HSE06 gives a vanadium substitutional on Al in AlN (charge 0, spin 1, about C3v symmetry, nucleus: N with 3 Al at 1.88 Å and 1 V at 2.01 Å, 2.01 Å from the atom with the most spin) a ¹⁴N Fermi contact hyperfine constant of -2.90 MHz, an axial part b of the ¹⁴N hyperfine interaction (A∥ = a_iso + 2b) of -0.44 MHz, a ¹⁴N quadrupole coupling constant e²qQ/h of 0.00 MHz, a site spin magnetisation (Voronoi-cell integration) of 0.025 electrons, an integrated s spin density inside the atomic PAW sphere of -0.002 electrons and a p contribution to the site's PAW-sphere spin magnetisation of -0.001 electrons.
r2SCAN on HSE06 geometries gives Mn on B's site in BN (space group F-43m) (charge -1, spin 5/2, about Td symmetry, nucleus: N with 3 B at 1.50 Å and 1 Mn at 1.86 Å, 1.86 Å from the atom with the most spin, mean of 4 alike) (remark: in a test radical the isotropic part was over 25% off the all-electron value) a ¹⁴N Fermi contact hyperfine constant of 0.10 MHz and an axial part b of the ¹⁴N hyperfine interaction (A∥ = a_iso + 2b) of 0.90 MHz.